Formula  Space group  Method  Result
Ag2Zn3Ga  #2  DFT-r2SCAN  heat of formation 0.00 eV per atom
YMg5Au2  #71  DFT-r2SCAN  σ_abs/V for a small spherical nanoparticle in water at λ = 400–700 nm 19 μm²/μm³; σ_abs/V for a small spherical nanoparticle in water at λ = 700–1350 nm 4.1 μm²/μm³
Y2Ni4AgGe3  #115  DFT-r2SCAN  rigidity modulus 35.4 GPa; Young's modulus (Y) 97.3 GPa; Poisson's coefficient ν 0.38; crystal density 7.57 g/cm^3; bulk modulus −V(∂P/∂V) 130 GPa; elastic anisotropy index Aᵁ 0.77
Li3PmBi2  #164  DFT-r2SCAN  wavelength at the reflectance minimum 530 nm; dip reflectance 39 %